Calculated properties

Task: estimate the r2SCAN+rVV10 result for β-TaNO (space group P21/c).
Answer: calculated largest eigenvalue gap in the neighborhood of the Fermi level 2.356 eV and calculated HOMO-LUMO energy gap ΔE_HL 2.356 eV
Experiment gives TaNO (P21/c) a band gap of 2.5 eV (approximate value).

Q: What does HSE06 give for Br on the S site (Br_S) (next to 2 Ca and 4 Sn) in CaSn3S4 (space group Cmmm) (1 in every 16 substituted)?
A: The calculated largest eigenvalue gap in the neighborhood of the Fermi level is 0.274 eV and the calculated HOMO-LUMO energy gap ΔE_HL is 0.000 eV.

Task: estimate the DD-RSH-CAM result for Al on the Ge site (Al_Ge) in germanium disulphide (GeS2) (space group I-42d) (Al doping level: 10%) (remark: doubtful: the moment doesn't fit the electron count, so bands are partly filled on this k-mesh).
Answer: calculated largest eigenvalue gap in the neighborhood of the Fermi level 3.688 eV, calculated HOMO-LUMO energy gap ΔE_HL 0.000 eV, net magnetic moment of the simulation cell (spin only) 0.750 μ_B and maximum spin magnetic moment on a single atom 0.089 μ_B
Experiment gives undoped GeS2 (phase not stated) a band gap of 3.4 eV.

Task: estimate the rev-vdW-DF2 result for ilmenite-type magnesium metasilicate.
Answer: calculated largest eigenvalue gap in the neighborhood of the Fermi level 6.280 eV and calculated HOMO-LUMO energy gap ΔE_HL 6.280 eV
When MgSiO3 (enstatite, Pbca) is measured, the band gap is 8.8 eV (300 K, normal-incidence specular reflectance).